At the DD-PBE0 on HSE06 geometries level, a Ge dopant on a Ga site adjacent to a N self-interstitial (Ge_{Ga}–N_{i}) in wurtzite gallium mononitride (charge +1, spin 1/2, about C1 symmetry, nucleus: Ga with 4 N at 1.91 to 1.94 Å, 2.64 Å from the atom with the most spin) shows a ⁶⁹Ga quadrupole coupling constant of 28.7 MHz and a net spin within the atom's Voronoi cell of 0.017 electrons.